Computed values

At the r2SCAN meta-GGA level, interstitial C at the asymmetric 35.4° grain boundary (1 -4 1)/(-11 -4 5) (Σ27) in fcc Rh (site ranked 41 of 129 from the most stable by a learned potential, 1.09 solute atoms per nm²) shows a nearest-neighbour C–Rh spacing (minimum) of 1.95 Å, a Bader charge of the C solute of -0.55 e and a C solute Voronoi volume of 9.3 Å3.